{"formula": "stannite Cu2CdSiTe4", "sg": "I-42m", "case": "Cu migration by the vacancy mechanism, charge: 1, path: the easiest that leads in all three directions", "xc": "r2SCAN+rVV10 on a learned potential's paths", "activation energy for migration in all three dimensions [eV]": 1.00}
{"formula": "γ′-Cu3Al", "case": "Cu hopping between interstitial positions, path: the easiest that leads in all three directions", "xc": "r2SCAN on a learned potential's paths", "activation energy for migration in all three dimensions [eV]": 0.19}
{"formula": "triclinic MgGe2O5", "sg": "P-1", "case": "V_Mg migration, ion charge: 2, path: the easiest that leads in all three directions", "xc": "r2SCAN on a learned potential's paths", "activation energy for migration in all three dimensions [eV]": 3.40}
{"formula": "wurtzite-stannite Cu2MgSiSe4", "case": "Cu hopping between interstitial positions, ion charge: 1, path: the easiest that leads in all three directions", "xc": "r2SCAN on a learned potential's paths", "activation energy for migration in all three dimensions [eV]": 0.32}
{"formula": "orthorhombic ZrPtSi (zirconium platinum silicide)", "sg": "Pnma", "case": "Pt hopping between interstitial positions, path: the easiest that leads in all three directions", "xc": "r2SCAN on a learned potential's paths", "activation energy for migration in all three dimensions [eV]": 1.66}
{"formula": "tetragonal Cs2UO4 (cesium uranium oxide)", "sg": "I4/mmm", "case": "V_O migration, ion charge: -2, path: the easiest that leads in all three directions", "xc": "r2SCAN on a learned potential's paths", "activation energy for migration in all three dimensions [eV]": 4.43}
{"formula": "orthorhombic Gd2WO6 (gadolinium tungsten oxide)", "sg": "P212121", "case": "V_Gd migration, ion charge: 3, path: the easiest that leads in all three directions", "xc": "r2SCAN on a learned potential's paths", "activation energy for migration in all three dimensions [eV]": 2.66}
{"formula": "beta-Li3TaO4", "case": "Li hopping between interstitial positions, ion charge: 1, path: the easiest that leads in all three directions", "xc": "r2SCAN on a learned potential's paths", "activation energy for migration in all three dimensions [eV]": 0.52}
{"formula": "tetragonal Cu4CdZnSn2S8", "sg": "P-42m", "case": "Cu hopping between interstitial positions, ion charge: 1, path: the easiest that leads in all three directions", "xc": "r2SCAN on a learned potential's paths", "activation energy for migration in all three dimensions [eV]": 0.20}
{"formula": "A15 V3Co", "case": "Va_V migration, path: the easiest that leads in all three directions", "xc": "r2SCAN on a learned potential's paths", "activation energy for migration in all three dimensions [eV]": 1.95}
{"formula": "hexagonal La10Si8O3", "sg": "P6/mmm", "case": "V_O migration, path: the easiest that leads in all three directions", "xc": "r2SCAN on a learned potential's paths", "activation energy for migration in all three dimensions [eV]": 2.61}
{"formula": "Sc2S3", "sg": "Fddd", "case": "Sc migration by the vacancy mechanism, charge: 3, path: the easiest that leads in all three directions", "xc": "r2SCAN on a learned potential's paths", "activation energy for migration in all three dimensions [eV]": 1.89}